First-principles data

V12P7 (space group P-6, no. 174)
functional: PBEsol, quasi-harmonic to first order
linear thermal expansivity α averaged from 300 K to 1000 K using the PBEsol functional: 8.4 ×10⁻⁶ K⁻¹
average linear thermal expansion coefficient at 300 K (PBEsol): 7.4 ×10⁻⁶ K⁻¹
GGA-PBEsol mean Grüneisen coefficient at 300 K: 1.65
(∂P/∂T)_V at 300 K from PBEsol: 4.74 MPa/K

ScNb4GaSi3 (space group Pc, no. 7)
functional: PBEsol, quasi-harmonic to first order
linear thermal expansivity α averaged from 300 K to 1000 K using the PBEsol functional: 7.7 ×10⁻⁶ K⁻¹
average linear thermal expansion coefficient at 300 K (PBEsol): 7.0 ×10⁻⁶ K⁻¹
GGA-PBEsol mean Grüneisen coefficient at 300 K: 1.54
(∂P/∂T)_V at 300 K from PBEsol: 3.48 MPa/K

Mg4Ir7As6 (space group Im-3m, no. 229)
functional: PBEsol, quasi-harmonic to first order
linear thermal expansivity α averaged from 300 K to 1000 K using the PBEsol functional: 11.0 ×10⁻⁶ K⁻¹
average linear thermal expansion coefficient at 300 K (PBEsol): 10.4 ×10⁻⁶ K⁻¹
GGA-PBEsol mean Grüneisen coefficient at 300 K: 2.13
(∂P/∂T)_V at 300 K from PBEsol: 5.35 MPa/K

HoZn3 (space group Pnma)
functional: PBEsol, quasi-harmonic to first order
linear thermal expansivity α averaged from 300 K to 1000 K using the PBEsol functional: 16.3 ×10⁻⁶ K⁻¹
average linear thermal expansion coefficient at 300 K (PBEsol): 15.9 ×10⁻⁶ K⁻¹
GGA-PBEsol mean Grüneisen coefficient at 300 K: 1.71
(∂P/∂T)_V at 300 K from PBEsol: 3.99 MPa/K

Mo5Ge3C (space group P6_3/mcm, no. 193)
functional: PBEsol, quasi-harmonic to first order
linear thermal expansivity α averaged from 300 K to 1000 K using the PBEsol functional: 7.6 ×10⁻⁶ K⁻¹
average linear thermal expansion coefficient at 300 K (PBEsol): 6.9 ×10⁻⁶ K⁻¹
GGA-PBEsol mean Grüneisen coefficient at 300 K: 1.73
(∂P/∂T)_V at 300 K from PBEsol: 4.70 MPa/K

TbAl4 (space group Imma, no. 74)
functional: PBEsol, quasi-harmonic to first order
linear thermal expansivity α averaged from 300 K to 1000 K using the PBEsol functional: 14.8 ×10⁻⁶ K⁻¹
average linear thermal expansion coefficient at 300 K (PBEsol): 13.8 ×10⁻⁶ K⁻¹
GGA-PBEsol mean Grüneisen coefficient at 300 K: 1.60
(∂P/∂T)_V at 300 K from PBEsol: 3.25 MPa/K

YbRhIn4 (space group Pmma, no. 51)
functional: PBEsol, quasi-harmonic to first order
linear thermal expansivity α averaged from 300 K to 1000 K using the PBEsol functional: 15.6 ×10⁻⁶ K⁻¹
average linear thermal expansion coefficient at 300 K (PBEsol): 15.2 ×10⁻⁶ K⁻¹
GGA-PBEsol mean Grüneisen coefficient at 300 K: 1.82
(∂P/∂T)_V at 300 K from PBEsol: 3.35 MPa/K

scheelite-type samarium arsenate
functional: PBEsol, quasi-harmonic to first order
linear thermal expansivity α averaged from 300 K to 1000 K using the PBEsol functional: 8.2 ×10⁻⁶ K⁻¹
average linear thermal expansion coefficient at 300 K (PBEsol): 7.0 ×10⁻⁶ K⁻¹
GGA-PBEsol mean Grüneisen coefficient at 300 K: 1.22

filled skutterudite LaRu4As12 (space group Im-3)
functional: PBEsol, quasi-harmonic to first order
linear thermal expansivity α averaged from 300 K to 1000 K using the PBEsol functional: 8.9 ×10⁻⁶ K⁻¹
average linear thermal expansion coefficient at 300 K (PBEsol): 8.3 ×10⁻⁶ K⁻¹
GGA-PBEsol mean Grüneisen coefficient at 300 K: 1.59
(∂P/∂T)_V at 300 K from PBEsol: 3.43 MPa/K

Dy2BiN (space group P4/nmm)
functional: PBEsol, quasi-harmonic to first order
linear thermal expansivity α averaged from 300 K to 1000 K using the PBEsol functional: 10.0 ×10⁻⁶ K⁻¹
average linear thermal expansion coefficient at 300 K (PBEsol): 9.6 ×10⁻⁶ K⁻¹
GGA-PBEsol mean Grüneisen coefficient at 300 K: 1.28
(∂P/∂T)_V at 300 K from PBEsol: 2.13 MPa/K

Sc2Rh5GaB2 (space group P4/mbm, no. 127)
functional: PBEsol, quasi-harmonic to first order
linear thermal expansivity α averaged from 300 K to 1000 K using the PBEsol functional: 9.4 ×10⁻⁶ K⁻¹
average linear thermal expansion coefficient at 300 K (PBEsol): 8.5 ×10⁻⁶ K⁻¹
GGA-PBEsol mean Grüneisen coefficient at 300 K: 1.93
(∂P/∂T)_V at 300 K from PBEsol: 5.42 MPa/K

skutterudite BaRu4Sb12
functional: PBEsol, quasi-harmonic to first order
linear thermal expansivity α averaged from 300 K to 1000 K using the PBEsol functional: 9.3 ×10⁻⁶ K⁻¹
average linear thermal expansion coefficient at 300 K (PBEsol): 8.8 ×10⁻⁶ K⁻¹
GGA-PBEsol mean Grüneisen coefficient at 300 K: 1.57
(∂P/∂T)_V at 300 K from PBEsol: 2.67 MPa/K